Calculated properties

| Formula | System | Theory | Remark | Result |
|---|---|---|---|---|
| polar o-HfO2 co-doped on the cation sublattice with La (6.25%) and Nb (6.25%) | (001) film at +2% biaxial strain, one quasi-random Hf28La2Nb2O64 cell | r2SCAN+rVV10 | - | average Bader charge per La atom 2.16 e; average Bader charge per Hf atom 2.73 e; average Bader charge per Nb atom 2.86 e; average Bader charge per O atom -1.35 e |
| ZrO2 in the antipolar Pbca structure, dual-substituted on the cation sublattice with 12.5% La and 12.5% Nb | stress-free, one quasi-random Zr24La4Nb4O64 cell | r2SCAN+rVV10 | - | average Bader charge per La atom 2.14 e; average Bader charge per Zr atom 2.69 e; average Bader charge per Nb atom 2.86 e; average Bader charge per O atom -1.32 e |
| tetragonal (P42/nmc) ZrO2 co-doped with La on 6.25% and Gd on 6.25% of the cation sites, with compensating vacancies on 3.12% of the O sites | stress-free, one quasi-random Zr28La2Gd2O62 cell | r2SCAN+rVV10 | - | average Bader charge per La atom 2.15 e; average Bader charge per Zr atom 2.69 e; average Bader charge per Gd atom 2.22 e; average Bader charge per O atom -1.36 e |
| ZrO2, tetragonal, S.G. P42/nmc, cation sites 6.25% La and 6.25% Ta | clamped to the polar phase's (001) plane at -2% biaxial strain, in its own lowest orientation, one quasi-random Zr28La2Ta2O64 cell | r2SCAN+rVV10 | - | average Bader charge per La atom 2.15 e; average Bader charge per Zr atom 2.69 e; average Bader charge per Ta atom 2.99 e; average Bader charge per O atom -1.34 e |
| polar orthorhombic (Pca21) Hf0.5Zr0.5O2 with La on 6.25% of the cation sites and compensating vacancies on 1.56% of the O sites | clamped to the polar phase's (111) plane at +1% biaxial strain, in its own lowest orientation, one quasi-random Hf15Zr15La2O63 cell | r2SCAN+rVV10 | - | average Bader charge per La atom 2.14 e; average Bader charge per Hf atom 2.73 e; average Bader charge per Zr atom 2.68 e; average Bader charge per O atom -1.36 e |
| ZrO2, tetragonal, S.G. P42/nmc, cation sites 6.25% La and 6.25% Ta | stress-free, one quasi-random Zr28La2Ta2O64 cell | r2SCAN+rVV10 | - | average Bader charge per La atom 2.16 e; average Bader charge per Zr atom 2.69 e; average Bader charge per Ta atom 3.00 e; average Bader charge per O atom -1.34 e |
| HfO2, tetragonal, S.G. P42/nmc, cation sites 12.5% La and 12.5% Ta | stress-free, one quasi-random Hf24La4Ta4O64 cell | r2SCAN+rVV10 | the tetragonal cell is distorted, and is tetragonal only on average | average Bader charge per La atom 2.16 e; average Bader charge per Hf atom 2.73 e; average Bader charge per Ta atom 3.00 e; average Bader charge per O atom -1.35 e |
| (La, W) co-doped monoclinic HfO2 (P21/c) with 6.25% La and 3.12% W on the cation sites | stress-free, one quasi-random Hf29La2WO64 cell | r2SCAN+rVV10 | - | average Bader charge per La atom 2.14 e; average Bader charge per Hf atom 2.72 e; average Bader charge per W atom 3.12 e; average Bader charge per O atom -1.35 e |
| Pca2₁ ZrO2 with 12.5% La on cation sites and 6.25% F on anion sites | stress-free, one quasi-random Zr28La4O60F4 cell | r2SCAN+rVV10 | - | average Bader charge per La atom 2.16 e; average Bader charge per Zr atom 2.69 e; average Bader charge per O atom -1.34 e; average Bader charge per F atom -0.81 e |
| tetragonal (P42/nmc) Hf0.5Zr0.5O2 with La on 6.25% of the cation sites, compensating vacancies on 1.56% of the O sites and uncompensated vacancies on 1.56% of the O sites | stress-free, one quasi-random Hf15Zr15La2O62 cell | r2SCAN+rVV10 | the tetragonal cell is distorted, and is tetragonal only on average | average Bader charge per La atom 2.15 e; average Bader charge per Hf atom 2.72 e; average Bader charge per Zr atom 2.62 e; average Bader charge per O atom -1.36 e |
| m-Hf0.5Zr0.5O2 (space group P21/c) with substitutional La at 3.12% and Y at 3.12% of cation sites plus charge-compensating vacancies at 1.56% of O sites | stress-free, one quasi-random Hf15Zr15LaYO63 cell | r2SCAN+rVV10 | - | average Bader charge per La atom 2.13 e; average Bader charge per Hf atom 2.72 e; average Bader charge per Zr atom 2.68 e; average Bader charge per Y atom 2.24 e; average Bader charge per O atom -1.35 e |
| monoclinic (P21/c) ZrO2 with La on 3.12% of the cation sites and Cl on 1.56% of the anion sites | stress-free, one quasi-random Zr31LaO63Cl cell | r2SCAN+rVV10 | - | average Bader charge per La atom 2.13 e; average Bader charge per Zr atom 2.68 e; average Bader charge per O atom -1.34 e; average Bader charge per Cl atom -0.71 e |